Simulation summary

The vacancy–H complex (V_O–H_i) in ordered Hf0.5Zr0.5O2 (space group Pc) (O site, 1 Hf + 2 Zr neighbours at a mean 2.11 Å, net moment 1 μB at charge -2 and 0 μB at charge -3) was studied in r²SCAN (remark: one charge would lose its carrier to a band; from an extrapolated curve; such barriers missed their lab check, and real ones can be far lower), where its E_b (Marcus), electron capture, q = -2 equals 0.29 eV. The Ge–Cl complex (Ge_Si–Cl_i) in c-Si (total magnetic moment 0 μB for q = +1 and 1 μB for q = 0) was studied in r²SCAN (remark: the pair isn't bound at some charges; depends on the cell's size; such barriers missed their lab check, and real ones can be far lower), where its E_b (Marcus), electron capture, q = +1 equals 0.00 eV. S on O's site next to a vacancy of O in monoclinic HfO2 (space group P21/c) (on the O site with 3 Hf neighbours at a mean 2.08 Å and the O site with 3 Hf neighbours at a mean 2.08 Å, net spin 0 μB at charge 0 and 1 μB at charge -1, in a metastable form at charge 0) was studied in HSE06 (remark: one charge is never the lowest (negative U); from an extrapolated curve; such barriers missed their lab check, and real ones can be far lower), where its E_b (Marcus), electron capture, q = 0 equals 0.06 eV. P on Si's site next to a vacancy of Si in α-quartz SiO2 (space group P3221) (net spin 0 μB at charge -1 and 1 μB at charge -2) was studied in r²SCAN (remark: a lower electronic state was found; one charge is never the lowest (negative U); one vibration describes it poorly; from an extrapolated curve; such barriers missed their lab check, and real ones can be far lower), where its E_b (Marcus), electron capture, q = -1 equals 0.04 eV. The Cd–vacancy complex (CdGa–VGa) in α-GaN (net spin moment: 2 μB for charge 0, 3 μB for charge -1, metastable defect configuration for charge 0) was studied in HISS (remark: the same atoms are lower as another defect; may be a broken-symmetry spin state; the spin is unsure; the carrier changes its orbital on the way; such barriers missed their lab check, and real ones can be far lower), where its Marcus barrier for valence-band hole capture by the -1 charge state equals 0.29 eV. As on Ge's site next to a vacancy of Ge in diamond-cubic Ge (space group Fd-3m) (net spin 0 μB at charge -1 and 1 μB at charge -2) was studied in HISS (remark: the spin is unsure; other motions may carry the capture; such barriers missed their lab check, and real ones can be far lower), where its Marcus barrier for valence-band hole capture by the -2 charge state equals 0.48 eV. S on As's site next to a vacancy of As in zinc-blende GaAs (space group F-43m) (net spin 1 μB at charge +1 and 0 μB at charge 0) was studied in DD-r²SCAN (remark: one charge is never the lowest (negative U); other motions may carry the capture; one vibration describes it poorly; from an extrapolated curve; such barriers missed their lab check, and real ones can be far lower), where its E_b (Marcus), electron capture, q = +1 equals 0.20 eV. Within DD-r²SCAN, Ag on Ge's site in rutile GeO2 (space group P42/mnm) (net spin 2 μB at charge -1 and 1 μB at charge -2) (remark: such barriers missed their lab check, and real ones can be far lower) is found to have an E_b (Marcus), electron capture, q = -1 of 0.05 eV, a hole capture barrier E_b (classical, CCD, initial charge state q = -2) of 2.08 eV and a Marcus barrier for valence-band hole capture by the -2 charge state of 1.79 eV. A Ge-for-La substitution (GeLa) in A-La2O3 (net spin moment: 1 μB for charge 0, 0 μB for charge -1, metastable defect configuration for charge 0) was studied in r²SCAN (remark: one charge is never the lowest (negative U); the host also self-traps holes; such barriers missed their lab check, and real ones can be far lower), where its Marcus barrier for valence-band hole capture by the -1 charge state equals 0.07 eV. Within HSE06, a S substitutional (SC) in C (space group Fd-3m) (total magnetic moment 1 μB for q = +1 and 0 μB for q = 0) (remark: other motions may carry the capture; such barriers missed their lab check, and real ones can be far lower) is found to have an E_b (Marcus), electron capture, q = +1 of 0.43 eV. The C–vacancy complex (CSi–VSi) in 4H-SiC (Si_h–Si_k site pair, M(q = -2) = 2 μ_B, M(q = -3) = 1 μ_B) was studied in DD-r²SCAN (remark: the spin is unsure; such barriers missed their lab check, and real ones can be far lower), where its E_b (Marcus), electron capture, q = -2 equals 0.02 eV. Within r²SCAN, an As-for-O substitution (AsO) in α-Al2O3 (space group R-3c) (net spin moment: 0 μB for charge +3, 1 μB for charge +2, metastable defect configuration for charge +2) (remark: it has rearranged away from the named sites; one charge is never the lowest (negative U); such barriers missed their lab check, and real ones can be far lower) is found to have an E_b (Marcus), electron capture, q = +3 of 0.42 eV, a hole capture barrier E_b (classical, CCD, initial charge state q = +2) of 0.47 eV and a Marcus barrier for valence-band hole capture by the +2 charge state of 0.40 eV. The P–vacancy complex (PSi–VN) in beta-Si3N4 (on N bonded to 3 Si at 1.74 Å on average, magnetization 0 μB per cell at charge 0 and 1 μB per cell at charge -1) was studied in r²SCAN (remark: one charge is never the lowest (negative U); such barriers missed their lab check, and real ones can be far lower), where its E_b (Marcus), electron capture, q = 0 equals 0.04 eV and its Marcus barrier for valence-band hole capture by the -1 charge state equals 1.51 eV. A Cu-for-Zr substitution (CuZr) in monoclinic ZrO2 (space group P21/c) (total magnetic moment 1 μB for q = 0 and 0 μB for q = -1) was studied in DD-r²SCAN (remark: the spin is unsure; a lower electronic state was found; such barriers missed their lab check, and real ones can be far lower), where its E_b (Marcus), electron capture, q = 0 equals 1.72 eV. Within HISS, a C-for-O substitution (CO) in MgO (space group Fm-3m) (total magnetic moment 2 μB for q = 0 and 1 μB for q = -1) (remark: the carrier changes its orbital on the way; such barriers missed their lab check, and real ones can be far lower) is found to have an E_b (Marcus), electron capture, q = 0 of 0.82 eV and a Marcus barrier for valence-band hole capture by the -1 charge state of 1.99 eV. Within HSE06, the Hf–vacancy complex (HfGa–VO) in β-Ga2O3 (CN(Ga site) = 6 O at 2.00 Å on average, CN(O site) = 3 Ga at 1.87 Å on average, total moment 1 μ_B in the +2 charge state and 0 μ_B in the +1 charge state, using the metastable structure of the +2 charge state) (remark: one charge is never the lowest (negative U); the pair isn't bound at some charges; such barriers missed their lab check, and real ones can be far lower) is found to have an E_b (Marcus), electron capture, q = +2 of 0.32 eV. Within r²SCAN, a Li-for-Ga substitution (LiGa) in zincblende GaP (space group F-43m) (total magnetic moment 1 μB for q = -1 and 0 μB for q = -2) (remark: depends on the cell's size; such barriers missed their lab check, and real ones can be far lower) is found to have a Marcus barrier for valence-band hole capture by the -2 charge state of 0.27 eV. Within HISS, an Ag-for-Ti substitution (AgTi) in antiferrodistortive SrTiO3 (total magnetic moment 0 μB for q = +1 and 1 μB for q = 0) (remark: the same atoms are lower as another defect; one charge is never the lowest (negative U); the carrier changes its orbital on the way; depends on the cell's size; may include a distortion of the host itself; such barriers missed their lab check, and real ones can be far lower) is found to have an E_b (Marcus), electron capture, q = +1 of 0.56 eV, a hole capture barrier E_b (classical, CCD, initial charge state q = 0) of 0.00 eV and a Marcus barrier for valence-band hole capture by the 0 charge state of 0.00 eV. Interstitial O in cubic Y2O3 (space group Ia-3) (net spin 0 μB at charge 0 and 1 μB at charge -1, in a metastable form at charge 0) was studied in HSE06 (remark: a lower electronic state was found; one charge is never the lowest (negative U); one vibration describes it poorly; from an extrapolated curve; such barriers missed their lab check, and real ones can be far lower), where its E_b (Marcus), electron capture, q = 0 equals 0.01 eV. Within HISS, a vacancy on the Zn sublattice (VZn) in zincblende ZnS (space group F-43m) (total magnetic moment 0 μB for q = 0 and 1 μB for q = -1) (remark: one charge is never the lowest (negative U); one vibration describes it poorly; from an extrapolated curve; such barriers missed their lab check, and real ones can be far lower) is found to have an E_b (Marcus), electron capture, q = 0 of 0.01 eV, a hole capture barrier E_b (classical, CCD, initial charge state q = -1) of 0.54 eV and a Marcus barrier for valence-band hole capture by the -1 charge state of 0.13 eV. C on O's site in wurtzite ZnO (space group P63mc) (net spin 3 μB at charge +1 and 2 μB at charge 0) was studied in HISS (remark: one charge is never the lowest (negative U); the carrier changes its orbital on the way; such barriers missed their lab check, and real ones can be far lower), where its E_b (Marcus), electron capture, q = +1 equals 0.10 eV, its hole capture barrier E_b (classical, CCD, initial charge state q = 0) equals 0.33 eV and its Marcus barrier for valence-band hole capture by the 0 charge state equals 0.22 eV.